ordered Hf0.25Zr0.75O2 in #25 (biaxially strained by +3% in the (010) plane, cell otherwise fixed) was studied in PBE, where its lowest Γ-point phonon frequency excluding acoustic modes (imaginary reported as negative) equals -74.69 1/cm. Sr2PbRuO6 in P4/mmm was studied in PBE, where its electronic DOS in a window of about ±0.2 eV centered on the Fermi energy equals 0.302 states/eV per atom, its spin polarization near the Fermi level equals -74.21 % and its maximum site-projected spin moment equals 1.663 μ_B. Within optB88-vdW, ordered LiTa0.5Nb0.5O3 in #148 ((11-20) in-plane biaxial strain of -3%) is found to have a calculated energy band gap of 2.9 eV. GeF2 in P212121 (-4.5% biaxial strain in the (100) plane) was studied in HSE06@PBE, where its calculated minimum direct energy gap equals 5.584 eV.